{"formula": "siderite (FeCO3)", "sg": "R-3c", "xc": "r²SCAN+D3", "remark": "D3 may have made this false", "enthalpy of formation [eV per atom]": -1.47, "experiment": "formation enthalpy = -740.6 kJ/mol (298 K)"}